Sn4TiS5Se5 (space group Cm, monoclinic)
functional: r2SCAN+D3(BJ)
average electron effective mass: 1.75 mₑ

Ag6SiSO8 (space group I4_1/amd, tetragonal), substitutional Se on the Ag site (5-fold site), substitution level 1/12
functional: N12
total spin magnetic moment of the cell: 1 μB
largest single-site spin moment (m_max): 0.232 μB

CdZnZr4Mg4 (space group Cmmm, orthorhombic)
functional: GGA-PBEsol
compression modulus: 69 GPa

InTa4(1 0 0) surface (space group C2/m, monoclinic), d_slab = 20.3 Å
functional: r²SCAN
E_surf: 3.4 J m-2